According to r²SCAN+rVV10, initially bare MgO(100), after adsorbing 8.5 HCl per nm² (1.41 nm² cell) (remark: a rebuilt layer, which a real surface needn't reach) has a mean QTAIM charge of added chlorine bonded to 2 neighbouring Mg, with at least one such neighbour more than 0.6 Å above it of -0.86 e and a mean bonded Cl–Mg interatomic distance for introduced chlorine (coordinated by 2 Mg, at least one exceeding its height by more than 0.6 Å) of 2.428 angstrom.
At the r²SCAN+rVV10 level, N-adsorbed NiAl(110) (θ = 4.3 N/nm², initially adsorbate-free surface) (0.92 nm² cell) (remark: a rebuilt layer, which a real surface needn't reach) shows a Bader charge state (average net charge) of newly added N attached to 3 Al of -2.37 e and an average N–Al bond length of added N bonded to 3 Al of 1.821 angstrom.
According to r²SCAN+rVV10, the Al(110) surface carrying 13.3 adsorbed chlorine atoms per nm², with no termination before adsorption (0.90 nm² cell) (remark: a rebuilt layer, which a real surface needn't reach) has a Bader charge state (average net charge) of newly added Cl attached to 1 Al of -0.81 e and an average Cl–Al bond length of added Cl bonded to 1 Al of 2.086 angstrom.
At the r²SCAN+rVV10 level, AlN(10-10), with one NH2 on each top Al and one H on each top N, after adsorbing 4.3 HCl per nm² (0.93 nm² cell) shows a Bader charge state (average net charge) of newly added H attached to 1 N of 0.47 e and an average H–N bond length of added H bonded to 1 N of 1.043 angstrom.
At the r²SCAN+rVV10 level, a rearranged form of fluorinated rutile TiO2(110), with terminal F and bridging F, after replacing 5.2 O per nm² by 2 F each (1.15 nm² cell) (remark: a rebuilt layer, which a real surface needn't reach; sensitive to the slab's thickness) shows a Bader charge state (average net charge) of newly added F attached to 2 Ti of -0.71 e and an average F–Ti bond length of added F bonded to 2 Ti of 1.991 angstrom.
At the r²SCAN+rVV10 level, a rearranged bare (010)-oriented beta-Ga2O3 surface that has adsorbed 10.2 × 10¹⁴ HCl molecules/cm² (1.37 nm² cell) (remark: a rebuilt layer, which a real surface needn't reach) shows a Bader charge state (average net charge) of newly added H attached to 1 O of 0.63 e and an average H–O bond length of added H bonded to 1 O of 0.978 angstrom.
At the r²SCAN+rVV10 level, initially bare Ir(111), after adsorbing 1.3 H per nm² (0.76 nm² cell) shows a Bader charge state (average net charge) of newly added H attached to 1 Ir of -0.06 e and an average H–Ir bond length of added H bonded to 1 Ir of 1.585 angstrom.
According to r²SCAN+rVV10, 2D monolayer MoS2 with substituted S sites at an areal density of 8.6 nm⁻² (2 O per site) (1.40 nm² cell) (remark: a rebuilt layer, which a real surface needn't reach) has a Bader charge state (average net charge) of newly added O attached to 3 Mo of -1.01 e and an average O–Mo bond length of added O bonded to 3 Mo of 2.055 angstrom.
According to r²SCAN+rVV10, initially unpassivated, dimerized germanium (100) in the buckled p(2×2) structure, after adsorbing 12.5 oxygen atoms per nm² (1.28 nm² cell) (remark: a rebuilt layer, which a real surface needn't reach) has a mean QTAIM charge of added oxygen bonded to 2 neighbouring Ge, with at least one such neighbour more than 0.6 Å above it of -1.28 e and a mean bonded O–Ge interatomic distance for introduced oxygen (coordinated by 2 Ge, at least one exceeding its height by more than 0.6 Å) of 1.783 angstrom.
According to r²SCAN+rVV10, initially bare RuAl(110), after adsorbing 16.0 Br per nm² (1.00 nm² cell) (remark: a rebuilt layer, which a real surface needn't reach; r2SCAN+rVV10's magnetism here may be an artefact) has a Bader charge state (average net charge) of newly added Br attached to 1 Al of -0.76 e and an average Br–Al bond length of added Br bonded to 1 Al of 2.264 angstrom.
According to r²SCAN+rVV10, the F-terminated α-cristobalite SiO2(101) surface (4.9 F/nm²) after adsorption of 0.6 HF molecules per nm² (1.63 nm² cell) (remark: a rebuilt layer, which a real surface needn't reach) has a Bader charge state (average net charge) of newly added H attached to 1 O of 0.62 e and an average H–O bond length of added H bonded to 1 O of 0.959 angstrom.
At the r²SCAN+rVV10 level, Si0.5Ge0.5(100), with OH on each dimer's Si and H on its Ge, on alternate sides of the row, after replacing 3.3 OH per nm² by Cl (1.23 nm² cell) (remark: one random arrangement of the alloy) shows a Bader charge state (average net charge) of newly added Cl attached to 1 Si of -0.78 e and an average Cl–Si bond length of added Cl bonded to 1 Si of 2.075 angstrom.
According to r²SCAN+rVV10, rearranged F-containing amorphous Al2O3 after adsorption of 3.6 HF/nm² (1.11 nm² cell) (remark: a rebuilt layer, which a real surface needn't reach; one patch of a glass that a learned potential made) has a Bader charge state (average net charge) of newly added H attached to 1 O of 0.66 e and an average H–O bond length of added H bonded to 1 O of 0.986 angstrom.
At the r²SCAN+rVV10 level, TiN(111), with a full layer of O in the places of the next N, after adsorbing 9.7 Cl per nm² (0.93 nm² cell) (remark: a rebuilt layer, which a real surface needn't reach) shows a mean QTAIM charge of added chlorine bonded to 3 neighbouring Ti, with at least one such neighbour more than 0.6 Å above it of -0.67 e and a mean bonded Cl–Ti interatomic distance for introduced chlorine (coordinated by 3 Ti, at least one exceeding its height by more than 0.6 Å) of 2.590 angstrom.
At the r²SCAN+rVV10 level, the Ru(0001) surface carrying 11.9 adsorbed oxygen atoms per nm², with no termination before adsorption (0.76 nm² cell) shows a mean Bader charge (added O bonded to 3 Ru, in an hcp hollow) of -0.80 e and a mean O-Ru bond length (added O bonded to 3 Ru, in an hcp hollow) of 1.978 Å.
According to r²SCAN+rVV10, hydroxylated bixbyite In2O3 (111) slab, 3.4 bridging OH per nm², 1.1 OH per nm² replaced by Br (1.78 nm² cell) has a Bader charge state (average net charge) of newly added Br attached to 2 In of -0.63 e and an average Br–In bond length of added Br bonded to 2 In of 2.852 angstrom.